compound	space group	case	measured	method	remark	result
ordered GaAs₀.₂Sb₀.₈ (100)	Imm2	6.5 Å film	-	MACE-MPA-0 (machine-learned potential)	-	surface formation energy 0.43 J m⁻²
yttrium	-	film, in (0001) orientation,, about 11 Å thick, with La for the outermost Y	-	DFT (PBE)	-	work function φ 2.34 eV
ordered VCl₁.₅Br₁.₅	-	sulfur on the chlorine site (S_Cl) in a sheet, 8.33% S	-	DFT (r2SCAN)	doubtful: the cells may differ in a second way, such as a distortion that only some of them made, so their differences needn't come from the stated change	per-atom area change ΔA/A0 -2.447 %
cubic antiperovskite lithium oxide chloride	-	neutral oxygen vacancy (VO), 40-atom cell, from the pure elements	-	DFT (r2SCAN)	-	formation energy E_f 7.46 eV
Ge3Si	C2/m	In substituting for Si, under +1% of biaxial strain in the (11-20) plane, 1 in 8	-	DFT (PBE)	doubtful: it includes the strain energy of another functional's geometry	substitutional energy 0.84 eV
ordered Zr₂.₅Ti₀.₅VC₂N₂	P2/m	-	-	MACE-MPA-0 (machine-learned potential)	-	average volume per atom 11.3 Å3/atom
LiTa2S4	P-3m1	sheet, 2 layers	-	PBE+D3(BJ)	-	theoretical energy band gap 0.00 eV
wurtzite gallium(III) arsenide	P6₃mc	-	GaAs (zincblende, F-43m): formation enthalpy = -74.1 kJ/mol (298.15 K)	SevenNet-0 (machine-learned potential)	-	ΔHf -0.35 eV/atom
HfPdSi	Pnma	-	-	AM05	doubtful: it includes the strain energy of another functional's geometry	ΔHf -1.04 eV/atom
tetragonal tungsten silicide	-	neutral tungsten vacancy (VW), 27-atom cell, W-rich	-	DFT (LDA)	-	formation energy E_f 3.42 eV
Ag3Al	I4/mmm	(100) surface, 8.0 Å film	-	EAM (force field)	-	surface formation energy 1.00 J m⁻²
Fe₂Ni₃ (100)	C2/m	3.6 Å film	-	EAM (force field)	-	surface formation energy 1.76 J m⁻²
orthorhombic CaTiO3	Pnma	(001) surface, 5.3 Å film	-	hybrid DFT (HSE06)	-	E_vac − E_CBM 2.42 eV
RuIr₂NiAl₄	Pmmm	-	-	PET-OMat-S (machine-learned potential)	-	VRH shear modulus G 115.0 GPa; E_VRH 289.6 GPa; maximum zone-centre vibrational frequency of the computational cell 435.6 1/cm; polycrystalline Poisson's ratio ν (Hill average) 0.259; polycrystalline longitudinal sound velocity 5.883 km s⁻¹; aggregate shear-wave velocity VS 3.355 km s⁻¹
NbWTi₂O₈	Pm	neutral oxygen vacancy (VO) (site 4 of 8), 24-atom cell	-	DFT (PBEsol)	-	density of states within about 0.4 eV of the Fermi energy 0.373 states/eV per atom
B1 lead(II) telluride (001)	-	16.1 Å film	-	PW91	doubtful: it includes the strain energy of another functional's geometry	surface formation energy 0.18 J m⁻²